Calculated properties

crystal; symmetry; functional; calculated E_g [eV]
Ag2AuIn; P4/mmm, #123; rSCAN; 0.00